crystal	case	functional	remark	minimum Y–O bond length [angstrom]	maximum bond distance r$_{max}$(Y–O) [angstrom]	length of the Y-Cl bond to the adsorbed species [angstrom]
clean bixbyite Y$_2$O$_3$(111) surface	surface Y atom (bonded to 5 O, and to Cl of the adsorbate; 1.1 Å below the adsorbate-free surface's top heavy atom) beside reacted MoO2Cl2 (split into ClMoO2 (on O and Y) and Cl (on Y)), surface coverage 0.52 nm⁻²	r2SCAN+rVV10	other products may be lower	2.16	2.49	2.92